Compound, Symmetry, System, Theory, Remark, Result
CoAuCu₂Sn₄ intermetallic, No. 10, under biaxial strain of -1% in the (001) plane, DFT-LDA, -, electronic density of states near the Fermi level (within about 0.2 eV) 0.501 states/eV per atom
NaAgF₂ (sodium silver fluoride), No. 123, -, DFT (PBEsol), -, arithmetic mean of the Voigt and Reuss shear moduli 15.06 GPa; Hill Young's modulus E_H 41.82 GPa; elastic tensor component C11 77.92 GPa; elastic tensor component C12 63.42 GPa; elastic tensor component C13 43.86 GPa
TiMoTe₄ (titanium molybdenum telluride), -, "2D slab, uniaxially strained by +2% along a shortest lattice vector", rev-vdW-DF2, doubtful, E_vac − E_F 5.10 eV
YSbTeSe, R3m, on the lattice of YBiTeSe, DFT-LDA, -, electronic density of states near the Fermi level (within about 0.2 eV) 0.491 states/eV per atom; mean Fermi speed 4.239 10⁵ m/s